amorphous GeTeSe (atomic ratio Ge:Te:Se = 24:22:54)
functional: r²SCAN+rVV10
remark: a learned potential made the glass
gravimetric density: 4.531 g/cm3
Young's modulus (Y): 15.6 GPa
average coordination number: 2.50
average bond length: 2.457 Å
energy of formation from the elements: -0.112 eV per atom

amorphous SiC:H (58 at.% Si, 37 at.% C and 5 at.% H, mass density 2.605 g cm⁻³)
functional: r²SCAN with HSE06's shift
remark: a learned potential made the glass; this method failed a lab check: refractive index
n(633 nm): 3.170